CrCu5 (Cmmm); HSE06 hybrid DFT; near-Fermi-level density of states (DOS, window half-width ≈ 0.4 eV) 0.233 states/eV per atom; largest atomic spin magnetic moment 3.895 Bohr magnetons
Th4Si3GeSe4 (C2/m, monoclinic); r2SCAN meta-GGA; average distance from Si to its 8 nearest neighbors 2.952 Å; average distance from Ge to its 8 nearest neighbors 2.958 Å
MgPb2SSe2 (Imm2, orthorhombic); GLLB-SC; theoretical band gap Eg 1.26 eV
SnMg4SiO8 (F-43m, cubic); r2SCAN meta-GGA; theoretical band gap Eg 3.96 eV
scandium nickel germanide Sc2Ni2Ge (Immm, orthorhombic), +3% (010) biaxial strain; r2SCAN meta-GGA (remark: without LO-TO splitting); maximum zone-center phonon frequency (no LO-TO splitting) 268 cm^-1
Nb2VCN2 (I4/mmm, tetragonal); PET-MAD-S 1.6 (machine-learned potential); softest optical mode frequency at q = 0 (negative if unstable) 105.7 cm^-1
Li2Ta2SeS3 (P3m1), -1.5% uniaxial strain along [1-100]; DFT (PBEsol); cell volume per atom 15.7 Å³/atom
scandium aluminum nitride Sc4Al3N7 (R3m, rhombohedral); HSE06 hybrid DFT; enthalpy of formation -1.69 eV per atom
intermetallic Nb4V3WAl4 (P2/m, monoclinic); r2SCAN meta-GGA; enthalpy of formation -0.23 eV per atom
AgInRuH6 (P312); r2SCAN meta-GGA; enthalpy of formation 0.08 eV per atom
NbZrTa4C2N4 (Cm, monoclinic); r2SCAN+SOC; cell volume per atom 12.0 Å³/atom
niobium disilicide (Cmcm, orthorhombic); v2-sregTM; near-Fermi-level density of states (DOS, window half-width ≈ 0.2 eV) 0.412 states/eV per atom
Sc2O2IBr (C2/m, monoclinic); N12; mean high-frequency relative permittivity 4.624; n∞ (orientational average) 2.150
ruthenium silver bismuth oxide RuAgBi2O6 (R3, rhombohedral); DFT (PBEsol); net magnetization 0.05 μ_B/atom
intermetallic Sr2PdAl (R3m, rhombohedral); DFT (PBEsol); enthalpy of formation -0.46 eV per atom
ZnYScAl (F-43m); rSCAN; enthalpy of formation -0.45 eV per atom
lutetium gallium aluminum sulfide LuGaAl2S6 (R3m, rhombohedral); DFT (PBEsol); elastic stiffness constant C13 11.11 GPa; elastic stiffness constant C33 31.92 GPa; elastic stiffness constant C44 8.86 GPa; νH 0.256; longitudinal sound speed in the polycrystalline material 3.970 km s⁻¹; polycrystalline transverse sound velocity 2.273 km s⁻¹
SbCl2Br (P1, triclinic); rVV10; softest optical mode frequency at q = 0 (negative if unstable) 48.95 cm^-1
carbon (R-3m, rhombohedral), shear strain of +3.6% between the [1-100] and [0001] directions; DFT-LDA; strain energy -0.365 meV atom⁻¹; shear stress τ -0.186 GPa
zirconium gallium nitride Zr3GaN (Cmcm, orthorhombic); optPBE-vdW; cell volume per atom 17.4 Å³/atom
diyttrium carbide (P6_3/mmc, hexagonal); AM05 (remark: doubtful: it includes the strain energy of another functional's geometry); enthalpy of formation -0.28 eV per atom
sodium silver gold telluride Na2AgAuTe2 (P-6m2, hexagonal); LAK; theoretical band gap Eg 0.00 eV
intermetallic Ca4Fe (Pm-3m, cubic), in the Ca4Pt lattice; r2SCAN meta-GGA; near-Fermi-level density of states (DOS, window half-width ≈ 0.2 eV) 0.646 states/eV per atom; near-EF spin polarization -13.55 %; largest atomic spin magnetic moment 2.805 Bohr magnetons
intermetallic Fe2CoMn2Ni (P4mm, tetragonal), in the Fe2CoPt2Ni lattice; r2SCAN meta-GGA; near-Fermi-level density of states (DOS, window half-width ≈ 0.2 eV) 0.620 states/eV per atom; near-EF spin polarization -53.62 %; largest atomic spin magnetic moment 3.700 Bohr magnetons
lutetium tantalum germanide LuTa2Ge2 (I4/mmm, tetragonal); DFT (PBEsol); cell volume per atom 18.6 Å³/atom
potassium rubidium bismuth fluoride K2RbBiF6 (R3, rhombohedral); DFT (PBEsol); cell volume per atom 20.8 Å³/atom
TaAuAl (P4/nmm); PET-OMat-S (machine-learned potential); cell volume per atom 17.4 Å³/atom
intermetallic SrAg2Al3 (P6/mmm, hexagonal); r2SCAN meta-GGA; softest optical mode frequency at q = 0 (negative if unstable) 97.75 cm^-1
scandium aluminum nitride ScAl3N4 (Amm2, orthorhombic); DFT-LDA; cell volume per atom 11.5 Å³/atom
SrCu2O2 (I41/amd), +1.6% uniaxial strain along [110]; CHGNet 0.3.0 (machine-learned potential); strain energy 0.581 meV atom⁻¹; uniaxial stress σ (positive in tension) 0.805 GPa
intermetallic Ag2GaAl2 (P2/m, monoclinic); DFT (PBEsol); cell volume per atom 17.3 Å³/atom
lead strontium sulfide Pb2SrS3 (P-3m1, trigonal); HSE06 hybrid DFT; theoretical lowest direct band-gap energy E_dir 1.787 eV